A (113)-oriented surface of Sc2HfGe3 in Cmcm, orthorhombic was studied in r²SCAN, where its surface energy equals 1.16 J/m2. Within r²SCAN, a (01-15)-oriented surface of BiMg2TaO6 in R3, rhombohedral is found to have a surface energy of 1.03 J/m2.